Calculated properties

| Compound | Symmetry | Functional | Result |
|---|---|---|---|
| Pt$_{8}$Pd$_{3}$Rh | P1 | r2SCAN | volume 15.1 Å³/atom |
| Na$_{3}$LaMn$_{3}$O$_{15}$As$_{3}$ | P6$_{3}$/m | r2SCAN+U | effective density of valence states at 300 K 2.2e+20 per cm³; distance to the next valence band of its spin 0.00 eV; distance to the valence top of the other spin 1.43 eV |
| CaSc3Rh4 | R-3m | r2SCAN | volume 17.1 Å³/atom |
| ZnCu$_{4}$Ge | Cmcm | r2SCAN | permittivity at 633 nm (ε1) -17; permittivity at 633 nm (ε2) 15 |